Simulation summary

TlZnLuC2 in No. 115 by SevenNet-0 (machine-learned potential) => atomic volume 17.1 A^3/atom
Fe3Co in R-3m by LDA => Fermi velocity averaged over the Fermi surface 3.236 10⁵ m/s, degree of spin polarisation around E_F -0.86 %, largest local magnetic moment (spin contribution) 2.174 Bohr magnetons
ZnCu7 in No. 10 by PBE => d_min(Cu–first shell) 2.563 Å, maximum distance from Cu to its first-shell neighbors 2.607 Å
GeSi5 in No. 156, +2% (0001) biaxial strain by PET-OMAD-S (machine-learned potential) => atomic volume 21.1 A^3/atom
SnGeO4 in Cmmm, +2% biaxial strain in the (001) plane, other dimensions held by HSE06@PBE => calculated smallest valence-to-conduction band gap at the same k-point 1.965 eV
ZnHgTe2 in No. 160 by PET-OMat-S (machine-learned potential) => atomic volume 33.1 A^3/atom
VWC2 in No. 25 by r2SCAN => lattice parameter a 2.766 Å, cell parameter along the b axis 2.875 Å, cell parameter along the c axis 4.972 Å, crystallographic density D_x 10.87 g/cm³, mean nearest-neighbour distance 2.151 Å, d_min(W–first shell) 2.167 Å
Zn2MgO3 in No. 156, P3m1-type order, 33% pairs of dissimilar atoms by PBE => lattice parameter a 3.291 Å, cell parameter along the c axis 15.71 Å, crystallographic density D_x 4.576 g/cm³, mean nearest-neighbour distance 1.996 Å